Simulation summary

Crystal	System	Functional	Result
4H-SiC	S replacing C neighboring vanadium replacing Si, 4H host, defect with charge +1 and trigonal C3v symmetry	DFT-r2SCAN	mean distance from S to 3 Si neighbours (for the defect's S) 2.176 Å; net spin moment 2 μB
Si	S substitutional neighboring a Te substitutional, C3v-symmetric defect, net charge 0	RPBE at r²SCAN's lattice	mean distance from S to 3 Si neighbours (for the defect's S, 64-site cell, one k-point) 2.324 Å